First-principles data

Within r2SCAN+rVV10, Cu2HgI4 (copper mercury iodide) in P-42m, no. 111 is found to have a Cu–I nearest-neighbor distance of 2.60 Å and a Hg–I nearest-neighbor distance of 2.82 Å. MgPd4Bi intermetallic in C2/m, no. 12 was studied in r2SCAN meta-GGA, where its density of states at the Fermi energy equals 0.44 per eV per atom. NaSc(BH4)4 in Cmcm, no. 63 was studied in HSE06 hybrid DFT, where its calculated band gap equals 6.4 eV. Ti2W5 intermetallic in R-3m, no. 166 was studied in r2SCAN meta-GGA, where its Ti 3d projected DOS at the Fermi level (states/eV per Ti atom) equals 0.96 and its W 5d projected DOS at the Fermi level (states/eV per W atom) equals 0.53.